GGA-PBEsol gives the band of the Ge-H stretch of GeH bonded to Ge and two Si (one mode per cell) at the reacting site after the step Si2H6(g) → Si2H5* + H* (at two bonded surface atoms (bare Ge and bare Ge)) on otherwise H-saturated Si(110) surface (in-plane cell area of 1.3 nm²) (remark: the product may have lower forms) a mean length of the stretching bonds of 1.550 Å.

rev-vdW-DF2 predicts that the band of the antisymmetric C-H stretch of CH3 bonded to Si (4 modes per cell) at the reacting site after the step O-H* + SiMe3Cl → O-SiMe2Cl* + CH4 on hydroxylated α-cristobalite SiO<sub>2</sub>(101) (single silanols, 4.9 OH/nm²) (in-plane cell area of 1.6 nm²) (remark: the product may have lower forms) has a mean length of the stretching bonds of 1.102 Å.